{"formula": "low-density amorphous structure of InGaZnO4 at 5.24 grams per cubic centimetre", "case": "O atom (bonded to 1 In and 2 Ga at 1.86 to 2.17 Å), defect-free, quenched sample 6", "xc": "HSE06 on r²SCAN geometries", "remark": "such values missed their lab check; a learned potential made the glass", "quadrupole coupling C_Q of ¹⁷O [MHz]": 4.77}